First-principles data

crystal; space group; case; theory; remark; result; lab value
BaSnO2; P2_1/c, No. 14; (010)-oriented surface, terminated by BaSnO over O, from the bulk band edges; DFT-HSE06; -; electron affinity χ 1.59 eV; -
ZrNb3C4; R-3m, No. 166; (01-12)-oriented surface, terminated by half a plane of ZrNb over 2 C; DFT-r2SCAN; -; mean tensile surface stress (τ_11 + τ_22)/2 0.5 N/m; -
BiSiTe3; P-31m; Se on Te's site; r²SCAN+rVV10 with HSE06 band edges; -; emission FWHM at 300 K for hole capture in charge state -2 0.31 eV; -
Ba3BAsS7; Pnma, No. 62; (102)-oriented surface, terminated by 2 S over Ba2S2, from the bulk band edges; DFT-HSE06; -; electron affinity χ 2.95 eV; -
GeNF; Cmc21; (010) surface, ending in F over Ge, from the bulk band edges; r²SCAN+rVV10; -; ionization potential (IP) 9.01 eV; -
BaNiF4; Cmc2_1, No. 36; (110)-oriented surface, terminated by F over Ni, from the bulk band edges; DFT-HSE06; -; ionization potential (IP) 7.72 eV; -
CaSnO3; Pnma, No. 62; interstitial hydrogen; r²SCAN with HSE06 band edges; -; "(+1/0) charge transition level above the VBM 4.16 eV; donor ionization energy (+1/0) 0.02 eV"; -
CdSO4·H2O; P2_1/c, No. 14; nitrogen at the oxygen position, site 4e at 0.28 0.1 0.23, in the growth that favours it most; r²SCAN with HSE06 band edges; -; formation energy with the Fermi level at midgap 2.81 eV; -
ordered BeGe0.5Si0.5As2; I-4, No. 82; aluminum at the germanium position; r²SCAN with HSE06 band edges; -; "acceptor ionization energy (0/-1) 0.04 eV; (0/-1) charge transition level below the CBM 1.21 eV"; -
BaCo(PO4)2; C2/m; neutral O vacancy, site 4i at 0.32 0 0.88, O-rich; r²SCAN+U; -; Δμ_tot 0.0 μB; -
CoGa2Se4; P-3m1; -; r²SCAN+rVV10; -; "E_exf per unit area 16.9 meV/Å^2; exfoliation energy 30 meV/atom; monolayer density of states at the Fermi level 0.16 per eV per atom; monolayer work function 4.41 eV"; -
Ba2LaAg5S6; C2/m, No. 12; nitrogen at the sulfur position, site 4i at 0.13 0 0.45, in the growth that favours it most; r²SCAN with HSE06 band edges; further charges may be stable; "formation energy (charge +1, Fermi level at VBM) 4.15 eV; formation energy (charge -1, Fermi level at VBM) 4.92 eV"; -
Hf2Al3; Fdd2, No. 43; (111)-oriented surface, terminated by Hf over Al; DFT-r2SCAN; -; work function Φ 3.90 eV; -
Ta11Ru; Immm, No. 71; (011)-oriented surface, terminated by half a plane of Ru over Ta; DFT-r2SCAN; -; work function Φ 3.90 eV; -
Fe0.5In0.5PO4; Cmcm; random alloy; DFT-HSE06; -; calculated energy band gap 3.38 eV; -
Nb2O5; C2, No. 5; (001)-oriented surface, terminated by O over Nb, from the bulk band edges; DFT-r2SCAN; -; ionization potential (IP) 8.96 eV; Nb2O5 (phase not stated): ionisation energy = 7.79 eV
Y3Ir2PdIn2Sn; Amm2, No. 38; (010)-oriented surface, terminated by YPdSn over In; DFT-r2SCAN; -; work function Φ 3.85 eV; -
YRhO3; Pnma, No. 62; (010)-oriented surface, terminated by half a plane of Rh over O, from the bulk band edges; DFT-HSE06; -; ionization potential (IP) 6.94 eV; -
Tm2Al3Si2; C2/m; (11-2) surface, ending in Si over Tm2Al3; DFT-r2SCAN; -; surface energy γ 1.16 J m⁻²; -
AlTaO4; C2/m, No. 12; (001)-oriented surface, terminated by 2 O over Al, from the bulk band edges; DFT-r2SCAN; -; electron affinity χ 2.89 eV; -
Zr2MoO6; P-1, No. 2; (010)-oriented surface, terminated by Zr over O; r²SCAN+U; -; "E − E_VBM of occupied surface states 0.67 eV; mean tensile surface stress (τ_11 + τ_22)/2 -0.1 N/m"; -
TlAgSe; Pnma, No. 62; (001)-oriented surface, terminated by Tl over Se; DFT-r2SCAN; -; surface energy γ 0.32 J m⁻²; -
AgRhF6; P-1; (010) surface, ending in F over 2 F, from the bulk band edges; DFT-r2SCAN; -; electron affinity χ 7.98 eV; -
Ca2Nb2O7; P2_1, No. 4; (100)-oriented surface, terminated by O over Nb, O and NbO; DFT-r2SCAN; -; perpendicular relaxation of the outermost oxygen atoms away from the slab's central plane 0.48 angstrom; -